DFT results

Q: What does r²SCAN+U give for LiCo2F6 [#1]?
A: The net moment is 0.11 μB/atom.

Q: What does r²SCAN+rVV10 give for Sr2Bi2O4Te [#141]?
A: The volume is 24.9 Å³/atom.